Simulation summary

chemisorbed O on 1 ML of Tc on Co-covered Rh(111); the mean of r2SCAN and BEEF-vdW; E_ads(O) from 1/2 to 1 ML: -2.95 eV; energy change ΔE for reversing the order of the top two layers beneath an oxygen adlayer: 0.15 eV atom⁻¹
oxygen on a monolayer of Pd on Pt on Pd(111); the mean of r2SCAN and BEEF-vdW; E_ads(O) from 1/2 to 1 ML: 0.64 eV; energy change ΔE for reversing the order of the top two layers beneath an oxygen adlayer: 0.11 eV atom⁻¹
atomic oxygen on a +7% strained Pt(111) surface; r2SCAN (our DFT code, four layers); E_ads(O) from 1/2 to 1 ML: -0.41 eV
atomic oxygen on a +0.7% strained Zr(0001) surface; HSE06 (VASP, free layers: 2, k points: 12, layers: 4); E_ads(O) from 1/2 to 1 ML: -5.26 eV